formula, system, method, remark, electron affinity χ [eV]
ordered PbS0.5Se0.5, "2D slab, under an in-plane biaxial strain of +0.5%", LDA, -, 3.35
GST124, "2D slab, constrained to the SnSb2Te4 lattice", HSE03, -, 4.28
ordered TlAl0.5Ga0.5SeTe, 2D slab, PBEsol, doubtful, 4.72
WMoO6, "sheet, +0.5% uniaxial strain along a shortest lattice vector", PBEsol+U, doubtful, 6.77
ZrAsBr, 2D slab, LDA, doubtful, 3.74
lead(II) oxide, 2D slab, PBEsol, -, 2.10
ordered Sn0.5Ge0.5Se1.25S0.75, 2D slab, HSE06@PBE, doubtful, 5.44
InBiSeTe2, 2D slab, HSE06@PBE, doubtful, 4.63
ordered GaTe0.25S0.25Se0.5, 2D slab, r²SCAN, doubtful, 3.89
ZnMnPCl, 2D slab, HSE03, not the ground state; doubtful, 3.93
Sb2SeTe2, "2D slab, under an in-plane biaxial strain of -3%", PBEsol, doubtful, 3.73
MoW2S4Se2, "2D slab, under an in-plane biaxial strain of -3%", r²SCAN, doubtful, 4.07
ordered GeTe0.75S0.25, 2D slab, MS2, -, 3.48
hafnium diselenide, 2D slab, LDA, -, 5.25
ordered W0.5Mo0.5S2, "2D slab, uniaxial Δa/a0 = +1.6%, with a the shortest lattice vector", revPBE, -, 4.21
zirconium diselenide, "2D slab, constrained to the PtSe2 lattice", HSE06, -, 5.06
GeSb2S4, "2D slab, under an in-plane biaxial strain of +1%", SCAN, doubtful, 6.16
BiSnSbS4, 2D slab, HSE06@PBE, doubtful, 5.07
ordered Mg0.5Cd0.5Cl2, "2D slab, in-plane uniaxial ε = -1%, ⊥ shortest lattice translation", PBE+D3(BJ), -, 3.45
GeSc2Te4, 2D slab, SCAN, -, 4.51
ordered Cd0.25Zn0.75O, 2D slab, RPBE, doubtful, 3.69
zinc aluminum selenide, 2D slab, SCAN, -, 3.34
molybdenum diselenide, "2D slab, under an in-plane biaxial strain of +0.5%", RPBE, -, 3.96
Ga2SeS, "sheet, +2% uniaxial strain along a shortest lattice vector", PBE, doubtful, 4.02
MoSeTe, 2D slab, PBE, doubtful, 4.01
Ge2MoCrTe6, "2D slab, in-plane uniaxial ε = +1%, ⊥ shortest lattice translation", PBE, -, 4.80
ordered InSe0.75S0.25, "2D slab, under an in-plane biaxial strain of +4%", PBE, doubtful, 4.97
GeAsSe, 2D slab, HSE06@PBE, -, 3.49
SnPt3S2Se6, "sheet, -1.6% uniaxial strain along a shortest lattice vector", PBE, -, 4.51
ZnSn3O4, "2D slab, under an in-plane biaxial strain of +4.5%", revPBE+D3(BJ), doubtful, 2.61
germanium monosulfide, 2D slab, HSE06@PBE, -, 2.98
InSbS3, 2D slab, PBEsol, doubtful, 4.76